Simulation summary

ZrCrF$_{6}$ in Fm$\bar{3}$m, cubic by PBE => computed band-gap energy 0.0 eV